B2AsPO8 (space group I-4, no. 82)
functional: MACE-MPA-0 (machine-learned potential)
atomic volume: 11.7 Å³ per atom

SnSi3C2Ge2 (space group Pm, no. 6)
functional: PET-MAD-S 1.6 (machine-learned potential)
G_H: 55.55 GPa
E_Hill: 142.5 GPa
Hill-averaged Poisson ratio: 0.283
longitudinal sound velocity v_l (polycrystalline): 6.096 km s⁻¹
transverse elastic wave velocity in the polycrystal: 3.356 km s⁻¹
Θ_D (elastic): 445.0 K

Fe3CoB2 (iron cobalt boride) (space group Fmm2, no. 42), +2.4% uniaxial strain along [010], other dimensions held
functional: DFT-PBE
mean nearest-neighbour (NN) spacing: 2.149 Å
minimum first-shell coordination distance d_min of Co: 2.175 Å
longest Co bond length in the first coordination shell: 2.712 Å

InAl6Sb7 (indium aluminum antimonide) (space group R3m, no. 160)
functional: DFT-PBE
atomic volume: 31.1 Å³ per atom

Co2Ni (space group P4/nmm)
functional: DFT-PBEsol
electronic DOS in a window of about ±0.2 eV centered on the Fermi energy: 1.077 states/eV per atom
spin polarization P close to the Fermi level: -71.93 %
maximum spin magnetic moment on a single atom: 1.738 μ_B

K3N (potassium nitride) (space group P6_3/mmc, no. 194)
functional: DFT (LDA)
cell length a: 4.976 Å
lattice parameter c: 8.592 Å
mass per unit volume: 2.367 g/cm3
mean nearest-neighbour (NN) spacing: 2.797 Å

Sb2Se8I (space group I422)
functional: DFT-PBE
atomic volume: 30.4 Å³ per atom

MgCd2Zn5Te8 (space group P3m1)
functional: SevenNet-0 (machine-learned potential)
formation energy from the elements: -0.53 eV atom⁻¹